A (110) slab of PtAuGa$_2$ (~9 Å thick, indexed on the ordered crystal's axes, outermost Ga replaced by Zn) was studied in DFT-r2SCAN, where its workfunction equals 4.3 eV. Within DFT-HSE06, the (100) surface of Nb$_2$RhCo$_2$ [P4/mbm, no. 127] (d$_{slab}$ = 13.5 Å) is found to have a workfunction of 4.0 eV. Within DFT (LDA), the (11$\bar{2}$0) surface of V$_4$C$_2$PS [P$\bar{6}$m2, no. 187] (d$_{slab}$ = 7.6 Å) is found to have a workfunction of 5.3 eV. The (11-20) surface of ScCuIn [P63/mmc] (6.7 Å film) was studied in DFT-HSE06, where its workfunction equals 4.3 eV. The (110) surface of HgSnBi2 [Fm-3m] (13.5 Å film) was studied in DFT-PBEsol, where its workfunction equals 4.1 eV. Within DFT-PBEsol, a (0001) film of AuCu2Sn4 (about 9 Å thick (on the ordered crystal's own axes), with In for the outermost Sn) (remark: doubtful) is found to have a workfunction of 3.8 eV. The (100) surface of Rh$_4$Ni$_3$Ge [I4/mmm, no. 139] (d$_{slab}$ = 7.6 Å) was studied in HSE03 (remark: doubtful), where its workfunction equals 4.8 eV. Within optPBE-vdW, the (11$\bar{2}$0) surface of Pd$_2$Ni$_2$AgIn$_5$ [P3m1, no. 156] (d$_{slab}$ = 6.6 Å) is found to have a workfunction of 4.6 eV.